Simulation summary

Ba2Sr2Ga3 (C2/m) / r2SCAN / unscreened Drude plasma energy: 2.71 eV / minimum Drude plasma frequency over polarization directions: 1.90 eV / position of the lowest plasmon resonance: 9.63 eV / −Re(ε)/Im(ε) at a wavelength of 633 nm: 0.39 / total solar absorptance of an opaque surface: 43 % / visible light transmittance of a 10 nm film: 38 %